Calculated properties

[r2SCAN ΔSCF on r2SCAN+rVV10 geometries] bare Mo(110) surface, C atom (bonded to H and 2 C, and to 2 Mo of the surface; one of 4 alike) of intact adsorbed Ru(EtCp)2, at a coverage of 0.89/nm² (remark: its lab check passed, but had no case like this; partly dissociated, with a bond stretched by over 18%): C 1s core-electron binding energy (CEBE) from E_F on a scale anchored to one measured line = 284.27 eV
[r2SCAN+rVV10] Si2Cl6 on an a-HfO2 surface with an OH density of 6.7 nm⁻², undissociated, 0.84 molecules/nm² (remark: one small patch, and a learned potential made the glass; at best metastable, as a reacted form is lower in r2SCAN+rVV10): total Bader charge summed over the adsorbate atoms, net of nuclear charge = 0.08 e, shift in the local vacuum level above the surface upon adsorption = 1.46 eV
[DD-r2SCAN] rhombohedral LaAlO3 (R-3c), vacancy of O next to a vacancy of O, in its lowest form at each charge (remark: rough, as the host's stress is far from linear; not checked against measurements): relaxation volume at charge +1, Fermi level at the top of the valence band = -1.1 Å^3, relaxation volume in charge state +1 with the Fermi level at the conduction band minimum = -2.5 Å^3
[LDA on rescaled PBEsol geometries] Al1 Ru1 (201) surface (Pm-3m), unreconstructed, vicinal to Al-ended (100), second lowest-energy edge termination in PBEsol at midway chemical potentials, whose least coordinated atom is Al with 8 neighbours, with 0.5 fewer Al atoms per period than the crystal and its terraces would have (remark: not checked against measurements): surface energy σ (chemical potentials midway between the pure elements' limits) = 2.25 J m⁻²
[r²SCAN] Si2 Ti1 (Fddd), C54 structure, axes b < a < c, in compression along [001], other stresses relaxed: Young's modulus E in the linear elastic regime = 421 GPa
[LAK on r2SCAN geometries] amorphous In-Ga-Zn oxide (In:Ga:Zn = 2:1:2), O atom (bonded to 3 In and 1 Zn; 3.23 Å from the defect) at an O vacancy (charge 0; the missing O was bonded to 1 In and 3 Zn; nearest metals Zn at 1.5 Å, Zn at 1.6 Å, In at 2.0 Å, Zn at 3.1 Å and Ga at 3.6 Å) (remark: such values missed their lab check; a learned potential made the glass): ¹⁷O NMR quadrupolar coupling parameter C_Q = -1.63 MHz
[LAK ΔSCF on r2SCAN geometries] amorphous HfO2 sandwiched between two Pt(111) electrodes, Hf atom (bonded to 5 O at 2.02 to 2.19 Å and 2 Pt at 2.63 to 3.39 Å; 2.3 Å into the amorphous HfO2 from the electrode's outer plane) in a stack (remark: atoms' shifts narrowly missed their lab check; one small model of the interface; the stack has a lower, rebuilt form; the oxide's binding energies are probably too high): offset of the solid's Fermi-referenced Hf 4f binding energy from the vacuum-referenced Hf 4f ionization energy of gaseous HfF4 = -9.70 eV
[r²SCAN] amorphous phase of In-Ga-Zn-O with 4:2:3 cation stoichiometry, In atom (bonded to 5 O; 3.62 Å from the defect) at interstitial H (charge +1; as a hydroxyl; nearest metals Zn at 2.5 Å, In at 2.6 Å, Ga at 2.6 Å, In at 3.3 Å and Ga at 3.4 Å) (remark: such values missed their lab check, which had only other elements; a learned potential made the glass; includes a lasting rearrangement of the glass): quadrupole coupling constant C_Q of ¹¹⁵In = 179 MHz, quadrupole asymmetry parameter η = 0.40